Computed values

At the DFT-r2SCAN level, pyrochlore La2Ir2O7 shows an Ir quadrupolar coupling constant CQ (absolute value) of 238 MHz and a highest nuclear quadrupole resonance frequency of iridium of 119 MHz.

According to DFT-r2SCAN, La5Ru2Au2 (space group Cmce) has an Au quadrupolar coupling constant CQ (absolute value) of 62.2 MHz and a highest nuclear quadrupole resonance frequency of gold of 33.4 MHz.

At the DFT-r2SCAN level, La3AuIn3Ge2 (space group P-62m) shows an Au quadrupolar coupling constant CQ (absolute value) of 66.0 MHz and a highest nuclear quadrupole resonance frequency of gold of 33.0 MHz.

According to r²SCAN+rVV10, CoIrTe4 (space group P2/m) has an Ir quadrupolar coupling constant CQ (absolute value) of 84.3 MHz and a highest nuclear quadrupole resonance frequency of iridium of 42.2 MHz.

According to DFT-r2SCAN, Ba6Ir2Au (space group P-31m) has an Ir quadrupolar coupling constant CQ (absolute value) of 87.1 MHz, a highest nuclear quadrupole resonance frequency of iridium of 43.6 MHz, a gold electric field gradient (Vzz) of -5.57 ×10²¹ V/m², an EFG asymmetry parameter η at the Au site of 0.00, an Au quadrupolar coupling constant CQ (absolute value) of 73.7 MHz and a highest nuclear quadrupole resonance frequency of gold of 36.9 MHz.

At the DFT-r2SCAN level, La2Ir2Sn (space group C2/c) shows an Ir quadrupolar coupling constant CQ (absolute value) of 576 MHz and a highest nuclear quadrupole resonance frequency of iridium of 311 MHz.

According to r²SCAN+rVV10, ZnAu2F8 (space group C2/m) has an Au quadrupolar coupling constant CQ (absolute value) of 411 MHz and a highest nuclear quadrupole resonance frequency of gold of 206 MHz.

At the DFT-r2SCAN level, CsHg2 (space group Imma) shows a Hg quadrupolar coupling constant CQ (absolute value) of 87.3 MHz and a highest nuclear quadrupole resonance frequency of mercury of 48.6 MHz.

According to DFT-r2SCAN, Ba2Pd3AuGa4 (space group P-4m2) has an Au quadrupolar coupling constant CQ (absolute value) of 275 MHz and a highest nuclear quadrupole resonance frequency of gold of 138 MHz.

According to DFT-r2SCAN, NpPd2Ge2 (space group I4/mmm) has a Ge quadrupolar coupling constant CQ (absolute value) of 26.6 MHz and a highest nuclear quadrupole resonance frequency of germanium of 4.44 MHz.

At the DFT-r2SCAN level, LaIr (space group Pnma) shows an Ir quadrupolar coupling constant CQ (absolute value) of 365 MHz and a highest nuclear quadrupole resonance frequency of iridium of 183 MHz.

According to DFT-r2SCAN, SrAuZnSn2 (space group I-4m2) has an Au quadrupolar coupling constant CQ (absolute value) of 134 MHz and a highest nuclear quadrupole resonance frequency of gold of 66.8 MHz.

According to DFT-r2SCAN, NiPd5Au2 (space group Pbam) has an Au quadrupolar coupling constant CQ (absolute value) of 54.8 MHz and a highest nuclear quadrupole resonance frequency of gold of 27.4 MHz.

At the DFT-r2SCAN level, Ti2Pd3Au2 (space group C2/m) shows an Au quadrupolar coupling constant CQ (absolute value) of 85.3 MHz and a highest nuclear quadrupole resonance frequency of gold of 46.8 MHz.

At the DFT-r2SCAN level, Ca2IrPdN (space group P4/mmm) shows an Ir quadrupolar coupling constant CQ (absolute value) of 1133 MHz and a highest nuclear quadrupole resonance frequency of iridium of 566 MHz.

According to r²SCAN+rVV10, CsCeAuS3 (space group P2_1/m) has an Au quadrupolar coupling constant CQ (absolute value) of 362 MHz and a highest nuclear quadrupole resonance frequency of gold of 184 MHz.